DFT results

c-indium oxide, complex of N on the O site and Mo on the In site, charge +1, spin 1/2, on the In site with 6 O at a mean 2.19 Å, about C1 symmetry, nucleus: In with 6 O at 2.17 to 2.25 Å, 3.44 Å from the atom with the most spin by DD-PBE0 on HSE06 geometries (remark: the isotropic part lacks core polarization) -> indium-115 isotropic HFC constant 47.5 MHz, anisotropic ¹¹⁵In hyperfine interaction constant b (A∥ = a + 2b) 1.00 MHz
indium phosphide, complex of S on the P site and O on the P site, charge +1, spin 1/2, about Cs symmetry, nucleus: In with 1 O at 2.30 Å and 3 P at 2.57 to 2.59 Å, 3.74 Å from the atom with the most spin, mean of 2 alike by DD-PBE0 on HSE06 geometries (remark: this charge is never the stable one; the isotropic part lacks core polarization) -> indium-115 isotropic HFC constant 565 MHz, anisotropic ¹¹⁵In hyperfine interaction constant b (A∥ = a + 2b) 22.2 MHz
IGZO [P2/m], complex of W on the In site and Mg on the Zn site, Ga and Zn ordered in rows, charge +2, spin 1/2, on the In site with 6 O at a mean 2.19 Å, about C1 symmetry, nucleus: In with 6 O at 2.13 to 2.31 Å, 3.33 Å from the atom with the most spin by hybrid DFT (HSE06) (remark: sensitive to the k-mesh; the isotropic part lacks core polarization) -> indium-115 isotropic HFC constant 39.4 MHz, anisotropic ¹¹⁵In hyperfine interaction constant b (A∥ = a + 2b) 0.63 MHz